When a surface Zn atom (bonded to 3 O, and to N of the adsorbate; 1.6 Å below the adsorbate-free surface's top heavy atom) beside intact adsorbed HNMe2 on bare amorphous InGaZnO4 (coverage 0.86 per nm²) is calculated with r²SCAN ΔSCF on r²SCAN+rVV10 geometries (remark: its lab check passed, but had no case like this; one small patch, and a learned potential made the glass), the ΔEB(Zn 2p3/2) relative to the substrate line is 0.17 eV, the initial-state term of ΔEB(Zn 2p3/2) relative to the substrate line is 0.11 eV and the final-state (screening) contribution to the Zn 2p3/2 binding energy shift from the substrate line is 0.06 eV.
When an antimony-for-yttrium substitution in monoclinic YAl3N4 (yttrium aluminum nitride) (Cm, No. 8) (an ordered alloy) is calculated with r²SCAN with HSE06 band edges (remark: such peaks were too low in GaN), the vertical emission energy for radiative hole capture by the +1 state is 1.46 eV.
When the aqueous half-reaction [Cu(C4H4O6)(H2O)3] + e⁻ ⇌ [Cu(C4H4O6)(H2O)2]⁻ + H2O (ligand, in any protonation state: L-tartrate) is calculated with PBE0-D3(BJ)/SMD//B3LYP-D4 with no outer waters and a literature proton hydration energy (remark: the same calculation in ωB97M-V/SMD missed its lab check; the method's mean absolute error on like measurements is 0.38 V), the standard-state reduction potential referenced to SHE is 0.03 V.
When Ta_2 cluster on the clean GaN(10-10) surface is calculated with r²SCAN+rVV10 (remark: this method missed its lab check; reactions weren't searched for, so a lower one may exist), the ΔE (surface-bond-breaking vs lowest-energy intact configuration) is -0.62 eV.
We ran r²SCAN+rVV10 on (cyclopentadienyl)trimethoxohafnium adsorbed on a full inhibitor layer of acetylacetone (enol) (bound by Hacac + NH2* → C5H7O2* + NH3; 3.4 per nm²), less one molecule per cell, on amorphous Si3N4 with 4.3 NH2 and 4.3 NH per nm² (1.16 nm² cell) (remark: not checked against measurements; one patch of a glass that a learned potential made; the slab has a lower form) and found that its molecular adsorption energy (negative if bound) is -0.87 eV.
When the reaction AlH2Br* → AlH2* + Br* on Al-terminated γ-TiAl(110) is calculated with RPBE//rev-vdW-DF2, the transition-state energy referenced to the vapour-phase reactant is -1.16 eV.
When the Rb–Lu pair (neutral atoms, isolated) (lowest electronic state found) is calculated with scalar-relativistic r²SCAN, the energy spacing of the two most stable electronic configurations identified at an interatomic distance of 3 Å is 0.38 eV and the energy spacing of the two most stable electronic configurations identified at an interatomic distance of 3.25 Å is 0.18 eV.
We ran r²SCAN on Cl on O's site in amorphous In-Ga-Zn oxide (In:Ga:Zn = 2:3:1) (at an O site originally bonded to Ga at 1.84 Å, Ga at 1.87 Å, In at 2.07 Å) (remark: a learned potential made the glass; not checked against measurements; one site in one model; the ion has left its site, so it's more like an interstitial near a neutral vacancy; includes a lasting rearrangement of the glass) and found that its transition level ε(+1/-1) measured down from the CBM is -0.63 eV.
We ran PBEsol on HSE06 geometries on fluorine at an interstitial site adjacent to a silicon-site vacancy in 4H-carborundum (P63mc, No. 186) (4H polytype, charge -1, spin 1, on the hexagonal site of Si, about Cs symmetry, nucleus: C with 4 Si at 1.87 to 1.90 Å, 2.89 Å from the atom with the most spin, mean of 2 alike) and found that its ¹³C Fermi contact term a is 7.50 MHz, its ¹³C anisotropic hyperfine parameter b (A∥ = a + 2b) is 1.52 MHz and its site spin magnetisation (Voronoi-cell integration) is 0.029 electrons.
When an isolated Fe atom on H–Si(111) with one H bonded to every outermost Si atom (including any reaction with the surface) is calculated with r²SCAN+rVV10 (remark: this method missed its lab check; it reacts with the surface, and a lower structure may well be missing), the atomic binding energy to the surface, referenced to the atom in vacuum (positive if bound) is 2.59 eV.
We ran r²SCAN+rVV10//rev-vdW-DF2 on an adlayer of atomic C on Si/Ti-terminated C54-TiSi2(131) (axes a < b < c) (1.11 nm² cell) (remark: not checked against measurements; the surface itself rearranges; may be far too high, as forms that rebuild the surface were set aside) and found that its average formation energy per adsorbate at a coverage of 10.0 nm⁻², relative to gas-phase CH4 and H2 is 2.07 eV.
When the gas-phase reaction PCl2I → PCl2 + I is calculated with ωB97M(2)//PBE0-D3(BJ), the reaction enthalpy for bond cleavage at 298 K is 187.6 kJ/mol.
We ran rev-vdW-DF2 on the δ-Ni2Si(100) slab in which one Si atom 3.5 Å below the Ni-terminated surface is replaced by In (axes b < a < c) (remark: this method missed its lab check on pure metals; the clean slab may be magnetic) and found that its substitution energy of In for Si (In referenced to gas-phase InH3 minus 3/2 H2, Si to solid Si) is -0.18 eV.
We ran PBEsol on L12 Ir3Sc (remark: not checked against measurements) and found that its ballistic-limit conductance per cross-sectional area, current crossing the (001) plane is 1.24 ×10¹⁵ S/m², its ballistic-limit conductance per cross-sectional area, current crossing the (110) plane is 1.24 ×10¹⁵ S/m², its ballistic-limit conductance per cross-sectional area, current crossing the (111) plane is 1.24 ×10¹⁵ S/m² and its orientation-averaged ballistic conductance per unit area is 1.25 ×10¹⁵ S/m².
When the aqueous conversion of [Zr(C2O4)(OH)2(H2O)3] (pentagonal bipyramidal, singlet, ligand bound by 2 carboxyl O) to [Zr(C2O4)(OH)2(H2O)4] (dodecahedral, singlet, ligand bound by 2 carboxyl O) (balanced by liquid water; ligand, in any protonation state: oxalate) is calculated with r²SCAN-D4/SMD//B3LYP-D4 with no outer waters (remark: not checked against measurements), the standard free energy change ΔG° at 25 °C is 19.5 kJ/mol.
When wurtzite AlN with 16.7% La on the cation sublattice ((0001) film at +2% biaxial strain, one quasi-random Al40La8N48 cell, lowest unconstrained path found for polarization reversal in 48 formula units) is calculated with r²SCAN (remark: not checked against measurements), the switching barrier Eb is 32.8 meV per formula unit.